DFT results

Formula	Symmetry	Method	Result
Hg2Tl6Se2S	C2/m	r²SCAN+rVV10	first-neighbor distance r(Tl–S) 2.90 angstrom; first-neighbor distance r(Tl–Se) 3.02 angstrom; first-neighbor distance r(Hg–Tl) 3.16 angstrom
C10H4I2O3	#2	r²SCAN+rVV10	first-neighbor distance r(C–H) 1.08 angstrom; first-neighbor distance r(C–O) 1.22 angstrom; nearest-neighbour C–C distance 1.36 angstrom; first-neighbor distance r(C–I) 2.08 angstrom
MnH2Br6	C2/c	r²SCAN+U+rVV10	first-neighbor distance r(H–Br) 1.45 angstrom; first-neighbor distance r(Mn–Br) 2.39 angstrom
CPtTi2	#166	r²SCAN	first-neighbor distance r(Ti–C) 2.10 angstrom; first-neighbor distance r(Ti–Pt) 2.77 angstrom
HfZrTiIr	Imm2	r²SCAN	first-neighbor distance r(Ti–Ir) 2.74 angstrom; first-neighbor distance r(Hf–Ir) 2.82 angstrom; first-neighbor distance r(Zr–Ti) 2.84 angstrom
Sc3Zr3CuTe2	P-62m	r²SCAN	first-neighbor distance r(Sc–Cu) 2.63 angstrom; first-neighbor distance r(Zr–Te) 2.99 angstrom
I5K4Rb	#139	r²SCAN+rVV10	first-neighbor distance r(K–I) 3.49 angstrom; first-neighbor distance r(Rb–I) 3.54 angstrom
Kurrol's salt (NaO3P)	#14	r²SCAN	first-neighbor distance r(P–O) 1.48 angstrom; first-neighbor distance r(Na–O) 2.33 angstrom